Simulation summary

Q: What does rev-vdW-DF2 give for Sn in place of one Si atom in the top plane of the Co/Si-terminated CoSi2(110) surface (remark: this method missed its lab check on pure metals)?
A: The energy change on replacing one silicon atom with tin (source: solid α-tin, sink: solid silicon) is -0.07 eV and the segregation energy ΔE_seg referenced to a like site 3.8 Å beneath the surface (negative values favour this site) is -1.70 eV.

Q: What does BEEF-vdW on rescaled rev-vdW-DF2 geometries give for P_Ti defect at a depth of 1.0 Å in Si-terminated C49-TiSi₂(021) (axes a < c < b, P relaxes off the site) (remark: the same calculation in rev-vdW-DF2 missed its lab check on pure metals; the real surface would probably be partly covered by its own adatoms; metastable, as the impurity lies lower away from the site)?
A: The substitutional incorporation energy (P source: gaseous PH₃ minus 3/2 H₂, Ti sink: crystalline Ti) is 2.47 eV.

Task: estimate the rev-vdW-DF2 result for a substitutional O atom in the top layer of Pd(111) (off-site relaxation of O) (remark: this method missed its lab check on pure metals; metastable, as the impurity lies lower away from the site).
Answer: substitution energy of O for Pd (O referenced to gas-phase H₂O minus H₂, Pd to solid Pd) 2.21 eV and segregation energy ΔE_seg referenced to a like site 4.5 Å beneath the surface (negative values favour this site) -1.14 eV

Task: estimate the rev-vdW-DF2 result for Al/Co-terminated CoAl(110) with one Co atom 2.1 Å below the surface replaced by Ni (remark: this method missed its lab check on pure metals).
Answer: substitution energy (Ni taken from ferromagnetic solid Ni, Co returned to ferromagnetic solid Co) -0.23 eV and segregation energy ΔE_seg referenced to a like site 4.1 Å beneath the surface (negative values favour this site) -0.20 eV

Q: What does r²SCAN+rVV10 on rescaled rev-vdW-DF2 geometries give for Mo in place of one Si atom in the top plane of the Si-terminated MnP-type RhSi(011) surface (axes b < a < c) (remark: the same calculation in rev-vdW-DF2 missed its lab check on pure metals; magnetic, but relaxed without spin)?
A: The substitution energy E_sub (Mo on the Si site, elemental solid reference states) is 3.50 eV.

Task: estimate the rev-vdW-DF2 result for one chlorine atom incorporated on the silicon sublattice of ScSi at 5.4 Å below the scandium-terminated (010) face (axes c < a < b) (remark: this method missed its lab check on pure metals; run without spin, though it may be magnetic).
Answer: Cl_Si defect formation energy with chemical potentials fixed by gas-phase HCl minus ½ H₂ for Cl and the elemental solid for Si 0.87 eV

Task: estimate the BEEF-vdW on rescaled rev-vdW-DF2 geometries result for a substitutional Br impurity at a lattice site 4.4 Å beneath the (101̄1) surface of Ru (remark: the same calculation in rev-vdW-DF2 missed its lab check on pure metals).
Answer: Br_Ru defect formation energy with chemical potentials fixed by gas-phase HBr minus ½ H₂ for Br and the elemental solid for Ru 4.33 eV

Q: What does rev-vdW-DF2 give for a substitutional As impurity at a lattice site 4.5 Å beneath the (0001) surface of Ti (remark: this method missed its lab check on pure metals; magnetic, but relaxed without spin)?
A: The substitutional incorporation energy (As source: gaseous AsH₃ minus 3/2 H₂, Ti sink: crystalline Ti) is -2.72 eV.

Q: What does r²SCAN+rVV10 on rescaled rev-vdW-DF2 geometries give for one niobium atom substituting for silicon in the uppermost plane of the silicon-terminated (112) face of tetragonal MoSi₂ (remark: the same calculation in rev-vdW-DF2 missed its lab check on pure metals)?
A: The substitution energy E_sub (Nb on the Si site, elemental solid reference states) is 1.16 eV and the segregation energy ΔE_seg referenced to a like site 4.4 Å beneath the surface (negative values favour this site) is -0.51 eV.

Task: estimate the BEEF-vdW on rescaled rev-vdW-DF2 geometries result for Co/Si-terminated CoSi(100) with one Si atom 3.0 Å below the surface replaced by Ti (remark: the same calculation in rev-vdW-DF2 missed its lab check on pure metals; the clean slab may be magnetic).
Answer: substitution energy E_sub (Ti on the Si site, elemental solid reference states) 0.17 eV

Task: estimate the BEEF-vdW on rescaled rev-vdW-DF2 geometries result for Mg substituting for one Al atom at a depth of 5.3 Å in Al-terminated Al₃Ta(110) (remark: the same calculation in rev-vdW-DF2 missed its lab check on pure metals).
Answer: substitution energy E_sub (Mg on the Al site, elemental solid reference states) 1.00 eV

Task: estimate the RPBE on rescaled rev-vdW-DF2 geometries result for Ta substituting for one Si atom at a depth of 4.1 Å in Si-terminated NbSi₂(101̄2) (remark: the same calculation in rev-vdW-DF2 missed its lab check on pure metals).
Answer: substitution energy E_sub (Ta on the Si site, elemental solid reference states) 1.77 eV